{"compound": "rhombohedral Al2InB2As5", "space_group": "R3m", "system": "(11-20)-oriented surface, d_slab = 5.7 Å", "method": "HSE06", "remark": "doubtful: it includes the strain energy of another functional's geometry", "surface energy [J/m²]": 0.4}
{"compound": "triclinic Nb2Ta2As3P5", "space_group": "P1", "method": "PET-OMat-S (machine-learned potential)", "volume [Å³ per atom]": 17}
{"compound": "monoclinic ScSbO4", "space_group": "C2/c", "system": "neutral vacant O site (next to 2 Sb and 1 Sc), 24-site supercell", "method": "r²SCAN", "mean outward shift of the defect site's first shell of neighbours [Å]": 0.018, "largest shift of a host atom [Å]": 0.397}
{"compound": "cubic Bi2SnHg", "space_group": "Fm-3m", "system": "(110)-oriented surface, d_slab = 10.8 Å", "method": "HSE06", "calculated band gap [eV]": 0.0}
{"compound": "AlGa4NP4", "space_group": "Cm", "method": "PET-MAD-S 1.6 (machine-learned potential)", "bulk modulus [GPa]": 91}
{"compound": "SrCaZnAs2", "space_group": "Cmc21", "system": "(110) surface, 8.2 Å film", "method": "PET-MAD-S 1.6 (machine-learned potential)", "surface energy [J/m²]": 1.0}
{"compound": "Y2Ir4GaGe3", "space_group": "P-4m2", "system": "neutral Ga-on-Ir antisite (site 2 of 3), 30-atom cell", "method": "HISS", "density of states within about 0.4 eV of the Fermi level [states/eV per atom]": 0.390}
{"compound": "trigonal Zn3Se2Te", "space_group": "P31m", "method": "Stillinger-Weber (force field)", "volume [Å³ per atom]": 25}
{"compound": "monoclinic WSTe", "space_group": "Pm", "system": "isolated sheet, 2-layer stack", "method": "r2SCAN+D3(BJ)", "mean electron mass [electron masses]": 0.44}
{"compound": "hexagonal Au2U", "space_group": "P6/mmm", "system": "(10-10)-oriented surface, d_slab = 4.1 Å", "method": "GGA-PBEsol", "remark": "not the ground state", "surface energy [J/m²]": 1.7}
{"compound": "TiNb7", "space_group": "I4/mmm", "system": "(100) surface, 11.5 Å film", "method": "LDA", "density of states within about 0.2 eV of the Fermi level [states/eV per atom]": 1.536}
{"compound": "monoclinic Al3InP4", "space_group": "Cm", "system": "(010)-oriented surface, d_slab = 7.9 Å", "method": "mBEEF", "calculated band gap [eV]": 2.4}
{"compound": "tetragonal AgAuZrHf", "space_group": "P4mm", "system": "(110)-oriented surface, d_slab = 4.9 Å", "method": "HSE06", "remark": "doubtful: it includes the strain energy of another functional's geometry", "surface energy [J/m²]": 1.6}
{"compound": "rhombohedral TiHf2La4O12", "space_group": "R-3", "method": "MACE-MPA-0 (machine-learned potential)", "bulk modulus [GPa]": 154}
{"compound": "hexagonal PtLaSb", "space_group": "P63mc", "system": "neutral La self-interstitial, 24-site supercell", "method": "HSE06", "density of states within about 0.4 eV of the Fermi level [states/eV per atom]": 0.346}
{"compound": "tetragonal RuMnYC2", "space_group": "I-4m2", "system": "Mo substituting for Ru, on 1 of 5 sublattice sites", "method": "PET-OMat-S (machine-learned potential)", "substitution energy [eV]": 0.6}